Compound  System  Functional  Remark  ¹¹⁵In nuclear quadrupole coupling constant (C_Q) [MHz]  EFG asymmetry parameter η
amorphous InGaZnO4 of low density (4.75 g/cm³)  In atom (bonded to 5 O; to 6 O without the defect; 2.45 Å from the defect) at an O vacancy (charge 0; the missing O was bonded to 2 In and 1 Zn; nearest metals Zn at 1.6 Å, In at 1.9 Å, In at 2.5 Å, Ga at 3.0 Å and Ga at 3.5 Å)  DFT (r2SCAN)  such values missed their lab check, which had only other elements; a learned potential made the glass  118  0.86